Computed values

An O atom (bonded to 1 In, 1 Ga and 2 Zn; to 1 In, 1 Ga and 1 Zn without the defect; 3.92 Å from the defect) at interstitial H (charge +1; as a hydroxyl; nearest metals Zn at 2.2 Å, In at 2.6 Å, Ga at 2.7 Å, In at 2.8 Å and Ga at 2.9 Å) in amorphous InGaZnO4 was studied in r2SCAN (remark: not checked against measurements; a learned potential made the glass; without the cell's charged background, about 0.2 eV higher per unit of positive charge; with the core hole its sign may differ), where its initial-state O 1s binding-energy shift (relative to its element's mean in the defect-free film) equals 0.49 eV and its initial-state O 1s binding-energy shift (relative to the same atom without the defect) equals 0.44 eV.